First-principles data

- WTiS4 (Imma, #74), pressurized to 20 GPa: GFN1-xTB (tight binding) N(E) within ~0.4 eV of E_F 0.717 states/eV per atom